When one CH4 molecule in GeS2 glass (at one cell's bottleneck, centred 2.02 Å from the nearest atom of the undisturbed glass, closest contact H to S 2.69 Å, at the transition state) is calculated with r²SCAN+rVV10 (remark: a learned potential made the glass; the top is approximate, as no saddle converged), the guest harm. vib. freq. (7th highest, glass fixed) is 1320 cm^-1, the guest harm. vib. freq. (8th highest, glass fixed) is 1300 cm^-1, the guest harm. vib. freq. (9th highest, glass fixed) is 1290 cm^-1, the guest harm. vib. freq. (10th highest, glass fixed) is 300 cm^-1, the guest harm. vib. freq. (11th highest, glass fixed) is 260 cm^-1 and the guest harm. vib. freq. (12th highest, glass fixed) is 230 cm^-1.

When one CH4 molecule in GeSe2 glass (at one cell's lowest site, centred 1.9 Å from the nearest atom of the undisturbed glass, closest contact H to Se 2.99 Å, at rest) is calculated with r²SCAN+rVV10 (remark: a learned potential made the glass; counted from a lower form of the glass), the guest harm. vib. freq. (7th highest, glass fixed) is 1310 cm^-1, the guest harm. vib. freq. (8th highest, glass fixed) is 1300 cm^-1, the guest harm. vib. freq. (9th highest, glass fixed) is 1300 cm^-1, the guest harm. vib. freq. (10th highest, glass fixed) is 250 cm^-1, the guest harm. vib. freq. (11th highest, glass fixed) is 190 cm^-1 and the guest harm. vib. freq. (12th highest, glass fixed) is 140 cm^-1.

When one H2O molecule in amorphous ZrSiO4 (at one cell's bottleneck, in a ring of 1 Zr, 6 Si and 7 O atoms, centred 1.88 Å from the nearest atom of the undisturbed glass, closest contact H to O 1.92 Å, at the transition state) is calculated with r²SCAN+rVV10 (remark: a learned potential made the glass; for the intact gas, which may also react with the glass; a lower path may be missing), the harmonic wavenumber ν̃ of the highest-frequency guest mode in a rigid glass matrix is 3680 cm^-1, the rigid-host harmonic frequency ω of guest mode 2 (in descending order of frequency) is 3500 cm^-1, the 3rd highest harmonic frequency of the guest (host atoms fixed) is 1620 cm^-1, the guest harm. vib. freq. (4th highest, glass fixed) is 840 cm^-1, the guest harm. vib. freq. (5th highest, glass fixed) is 670 cm^-1 and the guest harm. vib. freq. (6th highest, glass fixed) is 440 cm^-1.

When one NH3 molecule in hydrogenated amorphous silicon carbonitride (SiCN:H) with 21% H (modelled as Si46N32C26H28) (at one cell's bottleneck, in a ring of 7 Si, 2 C and 5 N atoms, centred 1.33 Å from the nearest atom of the undisturbed glass, closest contact H to H 1.70 Å, at the transition state) is calculated with r²SCAN+rVV10 (remark: the glass is a bond-switching model; bonds of the glass change; for the intact gas, which may also react with the glass; counted from a lower form of the glass; a lower path may be missing), the guest harm. vib. freq. (7th highest, glass fixed) is 690 cm^-1, the guest harm. vib. freq. (8th highest, glass fixed) is 560 cm^-1, the guest harm. vib. freq. (9th highest, glass fixed) is 450 cm^-1, the guest harm. vib. freq. (10th highest, glass fixed) is 300 cm^-1 and the guest harm. vib. freq. (11th highest, glass fixed) is 260 cm^-1.

When one NH3 molecule in borosilicate glass with four B to 15 Si (modelled as Si30B8O72) (at one cell's lowest site, centred 2.13 Å from the nearest atom of the undisturbed glass, closest contact N to B 1.64 Å, at rest) is calculated with r²SCAN+rVV10 (remark: the glass is a bond-switching model), the guest harm. vib. freq. (7th highest, glass fixed) is 860 cm^-1, the guest harm. vib. freq. (8th highest, glass fixed) is 830 cm^-1, the guest harm. vib. freq. (9th highest, glass fixed) is 490 cm^-1, the guest harm. vib. freq. (10th highest, glass fixed) is 280 cm^-1, the guest harm. vib. freq. (11th highest, glass fixed) is 250 cm^-1 and the guest harm. vib. freq. (12th highest, glass fixed) is 200 cm^-1.

When one H2O molecule in Y2Si2O7 glass (at one cell's bottleneck, in a ring of 3 Y, 3 Si and 6 O atoms, centred 1.67 Å from the nearest atom of the undisturbed glass, closest contact H to O 1.72 Å, at the transition state) is calculated with r²SCAN+rVV10 (remark: a learned potential made the glass; for the intact gas, which may also react with the glass; a lower path may be missing), the guest harm. vib. freq. (7th highest, glass fixed) is 450 cm^-1 and the guest harm. vib. freq. (8th highest, glass fixed) is 350 cm^-1.